{"formula": "a 3-layer stack of WS2 in AbA CaC AbA stacking", "case": "sites lettered from the bottom, anions in capitals, in an applied vertical field D/ε0, positive upward, atoms held fixed", "xc": "rev-vdW-DF2", "remark": "not checked against measurements", "calculated band gap at 2 V/nm [eV]": 1.123}
{"formula": "clean GaN (11-20)", "case": "reaction GaCl(g) → GaCl* (adsorption of a growth species), 1.14 nm² cell", "xc": "r2SCAN+rVV10", "remark": "not checked against measurements", "adsorption energy (negative if bound) [eV]": -2.12}
{"formula": "tetragonal ZrO2:Y,Ta (P42/nmc, 6.25% Y and 6.25% Ta relative to all cations)", "case": "clamped to the polar phase's (001) plane at -2% biaxial strain, in its own lowest orientation, one quasi-random Zr28Y2Ta2O64 cell", "xc": "r²SCAN", "remark": "not checked against measurements", "mean optical permittivity": 5.03}
{"formula": "HfO2/SiO2 on Si(001)", "case": "O atom (bonded to 2 Si at 1.65 to 1.66 Å with an angle of 139°; 2.6 Å from the defect's centre; 2.9 Å into the amorphous SiO2 from the Si/SiO2 interface at the channel's upper face) at an O vacancy (charge 0; 2.2 Å into the amorphous SiO2 from the Si/SiO2 interface at the channel's upper face) in a stack", "xc": "r2SCAN ΔSCF on HSE06 geometries", "remark": "atoms' shifts narrowly missed their lab check; one small model of the interface", "core-level O 1s binding-energy shift (relative to the mean line inside the amorphous SiO2 on the channel's upper face without the defect) [eV]": -0.38}
{"formula": "single gas-phase pair of neutral Li and Bi atoms", "case": "lowest electronic state found, head-on collision, by centre-of-mass energy", "xc": "scalar-relativistic CCSD(T)", "remark": "not checked against measurements; lacks spin-orbit coupling, which matters here", "distance of closest approach (at 1 eV) [Å]": 1.906, "distance of closest approach (at 3 eV) [Å]": 1.716, "distance of closest approach (at 10 eV) [Å]": 1.385, "distance of closest approach (at 30 eV) [Å]": 1.089, "distance of closest approach (at 100 eV) [Å]": 0.807}
{"formula": "c-[CCHCH(O)CHCHCH]* + O* → c-[CCCH(O)CHCHCH]* + OH* on Ir(211)", "xc": "harmonic transition-state theory on r2SCAN+rVV10//rev-vdW-DF2", "remark": "the same calculation in rev-vdW-DF2 missed its lab check on barriers", "log10 of the forward rate constant in s⁻¹ (200 °C, per site at unit coverages)": -2.3, "log10 of the forward rate constant in s⁻¹ (300 °C, per site at unit coverages)": 0.4, "log10 of the forward rate constant in s⁻¹ (400 °C, per site at unit coverages)": 2.3, "log10 of the backward rate constant in s⁻¹ (300 °C, per site at unit coverages)": -2.4}
{"formula": "Al–Y co-doped polar o-phase ZrO2 (Pca2_1) with Al on 3.12% and Y on 3.12% of cation sites, compensated by vacancies on 1.56% of O sites", "case": "stress-free, one quasi-random Zr30AlYO63 cell, single domain, axis 1 the long one and 3 along the polarization as counted from fluorite", "xc": "r²SCAN", "remark": "not checked against measurements", "elastic constant C44 [GPa]": 77, "elastic constant C55 [GPa]": 66, "elastic constant C66 [GPa]": 103}
{"formula": "gaseous ReBr2", "case": "name: rhenium dibromide", "xc": "B2GP-PLYP-D3(BJ)//ωB97X-D3(BJ)", "remark": "not checked against measurements", "vertical ionization energy [eV]": 9.00, "adiabatic ionization energy [eV]": 8.57, "vertical electron affinity [eV]": 2.34, "adiabatic electron affinity [eV]": 2.35, "anion vertical detachment energy [eV]": 2.37}
{"formula": "4H-carborundum", "case": "O-Ge pair (O_C–Ge_Si), 4H polytype, charge 0, C1 symmetry, atom: the defect's O, with 2 Si as neighbours", "xc": "r²SCAN", "single-atom (Einstein) wavenumber (stiffest axis, with all other atoms held) [cm-1]": 801, "single-atom (Einstein) wavenumber (middle axis, with all other atoms held) [cm-1]": 410, "single-atom (Einstein) wavenumber (softest axis, with all other atoms held) [cm-1]": 299}
{"formula": "gas-phase DEA pathway from SiH(NiPr2) to the fragment anion NiPr2⁻ and its neutral counterpart SiH", "xc": "ωB97M-V//ωB97X-D3(BJ)", "remark": "not checked against measurements", "thermochemical threshold energy at 0 K [eV]": 3.32}
{"formula": "clean (100)-oriented TiN surface", "case": "tricarbonyl(1,3-cyclohexadiene)ruthenium adsorbed on a full inhibitor layer of pyridine (bound by pyridine → C5H4N* + ½ H2; 4.5 per nm²), 1.78 nm² cell", "xc": "r2SCAN+rVV10", "remark": "its electronic state is in doubt", "shortest distance from the molecule's H to an inhibitor's H [Å]": 2.17, "height of the precursor's Ru above the undisturbed layer's top heavy atom [Å]": 3.8, "net Bader charge of the adsorbed molecule [e]": -0.02}
{"formula": "CH2CO* on Si-terminated CoSi2(111)", "xc": "rev-vdW-DF2", "zero-point energy change on adsorption [eV]": 0.09, "net Bader charge on the adsorbate [e]": -1.24, "work function change on adsorption (one adsorbate per 1.12 nm²) [eV]": -0.26, "highest harmonic wavenumber of the adsorbate [cm-1]": 3047}
{"formula": "H2/Rh(211) adsorption system", "xc": "r2SCAN+rVV10//rev-vdW-DF2", "remark": "the same calculation in rev-vdW-DF2 missed its lab check on binding energies; the slab's lower magnetic state isn't used", "harmonic free energy of adsorption at 10 Pa (200 °C) [eV]": 0.16, "harmonic free energy of adsorption at 10 Pa (300 °C) [eV]": 0.35, "harmonic free energy of adsorption at 10 Pa (400 °C) [eV]": 0.54}
{"formula": "CH2NCH/Cu(111) adsorption system", "xc": "optB88-vdW//rev-vdW-DF2", "remark": "the same calculation in rev-vdW-DF2 missed its lab check", "formation energy (against CH4(g), NH3(g) and H2(g)) [eV]": 3.87}
{"formula": "vitreous InGaZnO4", "case": "reaction Ga-O + HF → Ga-F + H-O of one molecule with one Ga-O bond, lowest found in a search over such bonds", "xc": "PBE0-D3(BJ) on r2SCAN+rVV10 geometries", "remark": "the same calculation in r2SCAN+rVV10 missed its lab check on reaction energies; a learned potential made the glass; the search is unsure in glasses with a metal; the attacked bond doesn't fully break", "reaction energy (from the free gas and the empty glass, negative if favourable) [eV]": -1.34}
{"formula": "zinc-blende InP", "sg": "F-43m", "case": "Cd on In's site, charge -1", "xc": "r²SCAN", "on-site force constant of Cd (in any direction) [eV/Å²]": 6.0}